Q: What does HSE06 ΔSCF on r2SCAN geometries give for the nearest metal to an H on metal at an O vacancy holding one H (charge -1; with two electrons trapped on metals) in reduced-density amorphous InGaZnO$_4$ (ρ = 5.24 g cm⁻³) (remark: not checked against measurements; a learned potential made the glass; some sites may ionize in a larger cell; most sites are probably less stable than at charge +1)?
A: The scatter (1σ) of the core-level Zn 2p binding-energy shift (over 12 sites where that is Zn) is 0.36 eV.